Calculated properties

At the rev-vdW-DF2 level, a neutral Se vacancy (V_Se) in MoSeTe [No. 186] (24-atom cell, from the pure elements) shows a formation energy of 3.30 eV.
According to AM05, Zn5SSe2Te2 [R3m] (remark: doubtful: it includes the strain energy of another functional's geometry) has a formation energy of -0.44 eV/atom.
According to PBE, the (010) surface plane of NbW [No. 65] (6.8 Å film) has a mean distance to the nearest neighbour of 2.760 Å, a distance between the film's outermost nuclei of 4.643 Å and a shortest distance between two atoms of 2.710 Å.
According to PBEsol, TiMoC [I-4m2] has a density of states within about 0.2 eV of the Fermi level of 0.593 states/eV per atom.
At the LDA level, a neutral Sb interstitial in Al4Sb3P [P-43m] (32-atom cell, from the pure elements) (remark: doubtful: it includes the strain energy of another functional's geometry) shows a formation energy of 2.58 eV.
According to PBEsol, CoFe5Mn2 [No. 12] has a net magnetic moment of 1.84 μB/atom.
At the r2SCAN level, a neutral As-on-Ca antisite (As_Ca) in As2CaPd2 [No. 139] (25-atom cell) shows a density of states within about 0.4 eV of the Fermi level of 0.382 states/eV per atom.
According to PBEsol, Sn-site Ga (Ga_Sn) in zinc-blende Sn0.5Ge0.5 (1 in 16) has a substitution energy of -0.02 eV.
At the rVV10 level, a sheet of Ge2SSe [P21/m] (2 layers) shows an electron affinity of 3.69 eV.
According to PBE+D3, Ga-site Al (Al_Ga) in ordered In0.75Ga0.25Se0.5S0.5 [No. 156] (under -3% of biaxial strain in the (0001) plane, 1 in 4) (remark: doubtful: it includes the strain energy of another functional's geometry) has a substitution energy of -0.27 eV.
At the LAK level, the (11-20) surface of B3BiAsSb [P3m1] (7.3 Å film) (remark: doubtful: it includes the strain energy of another functional's geometry) shows a surface energy of 0.91 J/m2.
According to r2SCAN, the (11-20) surface plane of L11 CuNi (5.0 Å film) has a work function of 4.53 eV.